compound & space group & theory & result \\
\hline
PtLiCsBr₆ & P312, #149 & r2SCAN+rVV10 & minimum platinum–bromine bond distance d_min 2.48 angstrom; minimum lithium–bromine bond distance d_min 2.67 angstrom; minimum cesium–bromine bond distance d_min 3.55 angstrom \\
Ca4Pt2Zn3 & C2/m & r2SCAN meta-GGA & mean Bader basin volume V_Bader of Ca 17.0 Å3; mean Bader basin volume V_Bader of Pt 32.1 Å3; mean Bader basin volume V_Bader of Zn 26.8 Å3 \\
IBr & Cmcm & r2SCAN+rVV10 shifted to the HSE06 gap & long-wavelength refractive index 2.54; high-frequency dielectric constant 6.44; refractive index n (λ = 589 nm) 2.91; birefringence Δn at long wavelengths 1.306; refractive-index anisotropy at 589 nm 1.776; photon energy at which the direct absorption coefficient reaches 1 μm⁻¹ 2.50 eV \\
C₄H₈CuN₂O₆ & P2₁/c, #14 & r2SCAN+rVV10 & shear modulus 6.0 GPa; elastic modulus (E) 16.4 GPa; Poisson's ratio 0.36; mass per unit volume 1.88 g/cc; modulus of hydrostatic compression 16.9 GPa; universal anisotropy index A^U 6.0 \\
MgCo & Fd-3m & r2SCAN meta-GGA & Co 3d partial density of states at the Fermi level per eV per Co atom 1.09 \\
Sn₈FeCa₄ & Pmm2, #25 & r2SCAN meta-GGA & mean net atomic charge of Ca from Bader analysis 1.35 e; mean net atomic charge of Fe from Bader analysis -0.19 e; mean net atomic charge of Sn from Bader analysis -0.65 e \\
GaZn₃Sc₄ & R-3m, #166 & r2SCAN meta-GGA & ε_2^inter(3 eV) 14; ε_2^inter(5 eV) 7.7 \\
In₃Ru₂La₃ & C2/m, #12 & r2SCAN meta-GGA & elastic tensor component C44 35.7 GPa; elastic tensor component C55 16.3 GPa; elastic tensor component C66 47.0 GPa; elastic tensor component C15 2.6 GPa; elastic tensor component C25 -3.6 GPa; elastic tensor component C35 0.3 GPa \\
Pt₉PdMg₂ & P4/mmm, #123 & r2SCAN meta-GGA & real part ε_1 of the complex permittivity for 633 nm light -16; optical dielectric constant (imaginary part, 633 nm) 23 \\
MnSb₂F₁₂ & P-1, #2 & r2SCAN+U+rVV10 & electron effective mass at 16° from the c axis 0.75 m_e; electron effective mass perpendicular to that direction 0.78 m_e \\
AlCuNi₃La & P-6m2, #187 & r2SCAN meta-GGA & minimum nickel–copper bond distance d_min 2.43 angstrom; minimum nickel–aluminum bond distance d_min 2.44 angstrom; minimum lanthanum–copper bond distance d_min 3.02 angstrom \\
CuPdMg₄ & I422, #97 & r2SCAN meta-GGA & ε_2^inter(0.5 eV) 132; ε_2^inter(0.75 eV) 38; ε_2^inter(1 eV) 24; ε_2^inter(1.25 eV) 19; ε_2^inter(1.5 eV) 19; ε_2^inter(2 eV) 11 \\
Nb₂NdCsO₇ & P4/mmm, #123 & r2SCAN meta-GGA & ΔE(VB1–VB2) 0.00 eV \\
V₃RuS₆ & P6₃22, #182 & r2SCAN meta-GGA & mean net atomic charge of Ru from Bader analysis 0.72 e; mean net atomic charge of V from Bader analysis 1.43 e; mean net atomic charge of S from Bader analysis -0.83 e \\
GaPO₂S₂ & C2, #5 & r2SCAN meta-GGA & dE_g/dP 14.8 meV/GPa; computed dE_g/d ln V -0.44 eV; computed volume deformation potential of the minimum direct band gap -0.70 eV; modulus of hydrostatic compression 29.9 GPa \\
C₁₄H₁₀ClNO₂ & P-1, #2 & r2SCAN + spin-orbit coupling & valence-band spin splitting Δ_v 0.00 meV; VB spin-splitting coefficient α 0.00 eV Å; conduction-band spin splitting Δ_c 0.00 meV; CB spin-splitting coefficient α 0.00 eV Å \\
Cd₄Pd₁₃Pr₆ & Im-3m, #229 & r2SCAN meta-GGA & mean net atomic charge of Pr from Bader analysis 1.54 e; mean net atomic charge of Pd from Bader analysis -0.73 e; mean net atomic charge of Cd from Bader analysis 0.05 e \\
Ga₂Ni₄Ti₃ & P-3m1, #164 & r2SCAN meta-GGA & DOS(E_F) 0.71 per eV per atom \\
C2H10Ce2F10N2 & C2/c & r2SCAN+rVV10 & shear modulus 22.1 GPa; elastic modulus (E) 58.8 GPa; Poisson's ratio 0.33; mass per unit volume 3.68 g/cc; modulus of hydrostatic compression 51.8 GPa; universal anisotropy index A^U 1.8 \\
Pt₂IrRhLa₆ & R3, #146 & r2SCAN meta-GGA & mean Bader basin volume V_Bader of La 28.1 Å3; mean Bader basin volume V_Bader of Rh 33.8 Å3; mean Bader basin volume V_Bader of Ir 35.7 Å3; mean Bader basin volume V_Bader of Pt 36.5 Å3 \\
GaNi₃Ca₄ & Pmm2, #25 & r2SCAN meta-GGA & elastic tensor component C44 30.3 GPa; elastic tensor component C55 19.7 GPa; elastic tensor component C66 22.1 GPa \\
Ta₂FeCaN₄ & Cmcm, #63 & r2SCAN meta-GGA & largest local spin moment inside an integration sphere 1.86 Bohr magnetons \\
C15 Ru₂Th & - & r2SCAN meta-GGA & reflection dip wavelength λ_dip 410 nm; reflectance at the dip minimum 56 % \\
Ru₂FeV₃ & P4/mmm, #123 & r2SCAN meta-GGA & mean Bader basin volume V_Bader of V 9.7 Å3; mean Bader basin volume V_Bader of Fe 13.6 Å3; mean Bader basin volume V_Bader of Ru 17.7 Å3 \\